{"formula": "Fe2F5", "sg": "#15", "xc": "r2SCAN+U+rVV10", "maximum magnetic moment on an individual atom [μ_B]": 4.05, "μ_0M_s [T]": 0.00, "energy gain of the FM state over the most stable alternative spin configuration [meV per magnetic atom]": -73}